Simulation summary

At the DFT-PBEsol level, Pb8SnSiGe2 (I4/mmm) (remark: doubtful: it includes the strain energy of another functional's geometry) shows a Pb4SiGe–Pb4SnGe mixing energy (P4/mmm endmembers as reference) of 0.542 meV/atom.